Calculated properties

Within r²SCAN, ordered Ga1.5Al0.5O3 in Cm (remark: doubtful: it includes the strain energy of another functional's geometry) is found to have an energy of formation of -2.33 eV per atom.
CuAl7 in C2/m ((001) plane strained biaxially by -1.2%) was studied in GGA-PBEsol, where its volume equals 15.2 Å³ per atom.
cubic Rb3Bi in Fm-3m (-0.75% uniaxial strain along [111]) was studied in PET-OMat-S (machine-learned potential), where its energy relative to the unstrained cell equals 0.182 meV/atom and its uniaxial stress, positive in tension equals -0.158 GPa.
ZnGeN2 in R3m ((0001) plane strained biaxially by +0.8%) was studied in GGA-PBEsol, where its energy relative to the unstrained cell equals 1.541 meV/atom and its mean in-plane stress, positive in tension equals 2.819 GPa.